formula & symmetry & method & result \\
\hline
TaIrAl & I4mm & r²SCAN & Ta 5d orbital occupancy per atom 4.1; band center ε_5d − E_F of occupied Ta states -2.35 eV; Ir 5d orbital occupancy per atom 8.0; band center ε_5d − E_F of occupied Ir states -3.43 eV; Al 3p orbital occupancy per atom 2.3; band center ε_3p − E_F of occupied Al states -4.06 eV \\
Ag4Au7Zn & P-1 & r²SCAN & Ag 4d orbital occupancy per atom 9.9; band center ε_4d − E_F of occupied Ag states -4.53 eV; Au 5d orbital occupancy per atom 9.8; band center ε_5d − E_F of occupied Au states -4.34 eV; Zn 3d orbital occupancy per atom 10; band center ε_3d − E_F of occupied Zn states -7.64 eV \\